Compound; Symmetry; Case; Functional; Remark; Result
CoMn; R-3m; (10-10) surface, 5.6 Å film; DFT (PBEsol); doubtful; surface energy γ 3.56 J m-2
HfTiZr₂O₈; C222; -; PBE0; doubtful: it includes the strain energy of another functional's geometry; ΔE_mix vs. I4̄m2 HfZrO₄ and I4̄m2 TiZrO₄ 3.924 meV atom⁻¹
CoCu; P2/m; (001) surface, 6.1 Å film; SevenNet-0 (machine-learned potential); -; surface energy γ 1.61 J m-2
SnPtS₂Se₂; Pm; -; PBE+D3(BJ); -; calculated E_g 0.22 eV